Simulation summary

Task: estimate the DFT-r2SCAN result for interstitial Fe (Feᵢ) diffusion in Zr (P6₃/mmc) (remark: this method missed its lab check).
Answer: energy of the highest saddle above the substitutional guest 0.84 eV

Q: What does RPBE on r²SCAN geometries give for interstitial Be (Beᵢ) diffusion in Ta (P4₂/mnm) (remark: the same calculation in r2SCAN missed its lab check)?
A: The energy of the highest saddle above the substitutional guest is 1.76 eV.